DFT results

With LAK on r2SCAN geometries, we obtain for an In atom (bonded to 5 O at 2.06 to 2.20 Å) in amorphous InGaZnO4 of low density (4.75 g/cm³) (defect-free, quenched sample 5) (remark: such values missed their lab check, which had only other elements; a learned potential made the glass; the sign means little, as η is near 1) a C_Q (e²qQ/h) of ¹¹⁵In of 178 MHz.